DFT results

crystal  space group  theory  result
ordered ZrSb0.5P0.5  P6_3/mmc, no. 194  r2SCAN meta-GGA  unscreened plasma energy of the conduction electrons 2.52 eV; lowest of the three principal unscreened plasma energies 2.30 eV; lowest-energy plasmon 18.01 eV; percentage of solar radiation absorbed by an opaque slab 48 %; daylight transmittance of a 10 nm film 28 %; hyperbolic window width 0.00 eV
SrMgCdBr6  P-31c  HSE06 hybrid DFT  theoretical energy band gap 4.7 eV
Ti2Pd2GaBi  I-42d  r2SCAN+SOC  valence-band spin splitting 0.00 meV; conduction-band spin splitting Δc 17 meV; spin-splitting strength α in the conduction band 0.28 eV Å
Ce2H2IBr3  P3m1, no. 156  r2SCAN+rVV10  n-type DOS effective mass 29 m_0; Nc at 300 K 3.9e+21 per cm³; ΔE to next CB (same spin) 0.00 eV; hole DOS mass mdh 22 m_0; 300 K effective density of valence-band states NV 2.7e+21 per cm³; VB1–VB2 splitting in the spin channel of the VBM 0.00 eV
Nb2CeRb3O8  P-3m1, no. 164  r2SCAN+U  average electron effective mass 1.70 m_0
FeSrGe  P4/nmm, no. 129  r2SCAN meta-GGA  theoretical energy band gap 0.0 eV
Bi5GaPt4  C2/m, no. 12  r2SCAN meta-GGA  lightness in the CIE L*a*b* color space 82; CIELAB a* -1; b* coordinate in CIELAB colour space 3; colour coordinate C* (CIELAB) 4
Tl3NpSn2Se6  C2/m  r2SCAN+rVV10  average volume per atom 29 Å3/atom
Mn23C6  Fm-3m, no. 225  r2SCAN meta-GGA  mean Bader atomic volume of manganese 10.7 Å³; mean Bader atomic volume of carbon 9.4 Å³
CoMo4Nb5  P4/mmm, no. 123  r2SCAN meta-GGA  lightness in the CIE L*a*b* color space 80; CIELAB a* 2; b* coordinate in CIELAB colour space 1; colour coordinate C* (CIELAB) 2
Sr5As4  Cmce, no. 64  r2SCAN+rVV10  formation enthalpy -1.4 eV/atom
AgIrF5  C2/c  r2SCAN shifted to the HSE06 gap  theoretical excess of the optical onset over the energy gap 0.05 eV; direct optical absorption onset E_onset at 10 μm⁻¹ 2.18 eV; ideal solar cell efficiency η (thickness L = 0.5 μm, direct absorption) 22.1 %
Rh12La2Si7  P-6, no. 174  r2SCAN meta-GGA  occupation n_3p per Si atom 2.6; occupied Si 3p band center relative to the Fermi level -4.08 eV
Sr2Cu3AgAs4  P-4m2  r2SCAN meta-GGA  mean ε2 over 800–2500 nm (interband only, no Drude term) 18
Nb2HfAs  Cmcm, no. 63  r2SCAN meta-GGA  450 nm reflectance 49 %; 550 nm reflectance 51 %; 633 nm reflectance 51 %; 650 nm reflectance 52 %
Sc3TaO7  Cmcm  r2SCAN meta-GGA  splitting of the top two valence bands 0.08 eV